Calculated properties

DFT (PBEsol) gives a B interstitial defect in TaSi2 in P6222, No. 180 (remark: not checked against measurements) a formation energy relative to that of B's most stable site (extreme Si-rich limit, where a native defect costs no energy) of 0.53 eV.